First-principles data

Task: estimate the HSE06 on r2SCAN+rVV10 geometries result for a vacuum-separated HfO$_{2}$ (110) slab containing 3 cation planes and constructed from the tetragonal structure (space group P42/nmc) (indices based on a 3.6 × 3.6 × 5.2 Å unit cell, bare surfaces) (remark: not checked against measurements).
Answer: bulk energy of the parent phase with respect to monoclinic P21/c bulk 154.7 meV per cation